Calculated properties

When VRuO4 (Cmmm) (-1% biaxial strain in the (001) plane) is calculated with GGA-PBEsol, the D(E) averaged from about 0.2 eV below to about 0.2 eV above E_F is 0.620 states/eV per atom, the ΔE vs. the undeformed cell is 2.866 meV per atom and the average in-plane stress (tensile positive) is -4.171 GPa.